wurtzite AlP (space group P63mc), +2% uniaxial strain along [11-20]; DFT-PBEsol; atomic volume 20.6 Å³/atom